Task: estimate the optB88-vdW//rev-vdW-DF2 result for OH* on Rh(211) at an acac precoverage of 1.7 nm⁻² (1.78 nm² cell, acac: acetylacetonate) (remark: the same calculation in rev-vdW-DF2 missed its lab check on clean surfaces; the clean surface's cell may differ in width).
Answer: change in adsorbate binding energy from the clean surface (positive = weakened, negative = strengthened) 0.02 eV

Task: estimate the RPBE//rev-vdW-DF2 result for chd adsorbed on Ru(0001) precovered with 1.3 dmbd per nm² (1.59 nm² cell, chd: 1,3-cyclohexadiene, dmbd: 2,3-dimethylbutadiene) (remark: the same calculation in rev-vdW-DF2 missed its lab check on clean surfaces; the clean surface's cell may differ in width).
Answer: change in adsorbate binding energy from the clean surface (positive = weakened, negative = strengthened) 0.37 eV